| formula | space group | case | functional | remark | result |
|---|---|---|---|---|---|
| NbNi2 | P6/mmm | on the lattice of MoNi2 | PBEsol | - | net magnetic moment μ 0.00 μB/atom |
| trigonal Cu2La6SiGeSe14 | #143 | - | r²SCAN+D3(BJ) | - | formation energy from the elements -1.68 eV per atom |
| CuZnAs | P63mc | - | LDA | - | near-Fermi-level density of states (DOS, window half-width ≈ 0.2 eV) 0.097 states/eV per atom |
| monoclinic ZnCaSrTeO6 | #8 | - | HSEsol+SOC | - | volume per atom 11.9 Å³ per atom |
| rhombohedral Pt2Ti2GeSi | #160 | - | HSE06 | - | theoretical bandgap energy 1.66 eV |
| cubic InNi2 | #227 | - | BEEF-vdW | without LO-TO splitting | highest-frequency Γ mode without LO–TO splitting 306 cm⁻¹ |
| tetragonal AlRhRuNb | #119 | - | PBEsol | - | formation energy from the elements -0.63 eV per atom |
| tetragonal Cu2Mg2Ba | #139 | +0.75% [001] uniaxial strain | HSE06 | without LO-TO splitting | highest-frequency Γ mode without LO–TO splitting 223 cm⁻¹ |